With AM05, we obtain for tetragonal Ca2RhNiGe2 (P-4m2, tetragonal) a ΔEf of -0.61 eV/atom.
Calculations on ScIrSn (F-43m) with MACE-MPA-0 (machine-learned potential) yield a longitudinal wave velocity of the polycrystalline aggregate of 3.839 km/s, a polycrystalline transverse sound velocity of 1.770 km/s and a Debye temperature from elastic wave velocities of 213.7 K.
With DFT (PBEsol), we obtain for chalcopyrite LiInSe2 (remark: without LO-TO splitting) a highest phonon wavenumber at q = 0 (without LO–TO splitting) of 348 cm-1.
With vdW-DF-cx, we obtain for WMoS4 (P-6m2) (+3% biaxial strain in the (0001) plane) a total energy per atom referenced to zero strain of 26.66 meV atom⁻¹ and an avg. in-plane stress (+ = tension) of 7.874 GPa.
Calculations on orthorhombic LaPdCo4 (Cmmm, orthorhombic) with DFT (r2SCAN) yield a cell volume per atom of 15.5 Å^3/atom.
With DFT (PBEsol), we obtain for trigonal NaSrScF6 (P312, trigonal) a polycrystalline shear modulus in the Voigt-Reuss-Hill approximation of 22.94 GPa, a Hill-averaged Young's modulus of 60.00 GPa, a second-order elastic constant C11 of 83.13 GPa, a second-order elastic constant C12 of 41.62 GPa, a second-order elastic constant C13 of 41.06 GPa and a second-order elastic constant C33 of 60.84 GPa.
Calculations on rhombohedral NaLi2Au3C6 (R32, rhombohedral) with DFT (PBEsol) yield a ΔEf of 0.31 eV/atom.
Calculations on monoclinic MnCo2Ni2 (C2/m, monoclinic) with DFT (PBEsol) yield a mean interatomic distance between nickel and its 12 nearest neighbouring atoms of 2.459 Å and a mean interatomic distance between cobalt and its 12 nearest neighbouring atoms of 2.456 Å.
Calculations on In6SbPTe4 (C2/m) with DFT (r2SCAN) yield a Debye temperature from elastic wave velocities of 215.1 K.
With DFT (r2SCAN), we obtain for monoclinic CaBiTe3 (C2/m, monoclinic) a ΔEf of -0.72 eV/atom.
Calculations on monoclinic K2CaBr4 (C2/m, monoclinic) with hybrid DFT (HSE06) yield a calculated energy gap of 5.38 eV.
Calculations on monoclinic Cs2RbKCl2F2 (P2/m, monoclinic) with PBEsol+SOC yield a calculated energy gap of 4.62 eV.
Calculations on monoclinic CaOCl (C2/m, monoclinic) with rVV10 yield a polycrystalline shear modulus in the Voigt-Reuss-Hill approximation of 14.91 GPa, a Hill-averaged Young's modulus of 38.72 GPa and a VRH Poisson's ratio of 0.298.
With HSE12, we obtain for tetragonal TaCdAg (P4/nmm, tetragonal) an electronic density of states near the Fermi level (within about 0.2 eV) of 0.465 states/eV per atom.
Calculations on tetragonal V2Sn (I4/mmm, tetragonal) (at 9 GPa) with DFT (PBEsol) yield an electronic density of states near the Fermi level (within about 0.2 eV) of 0.658 states/eV per atom and an average band velocity magnitude at EF of 3.323 10⁵ m/s.
With SevenNet-0 (machine-learned potential), we obtain for Cs2GeF4Br2 (I4/mmm) a ΔEf of -2.20 eV/atom.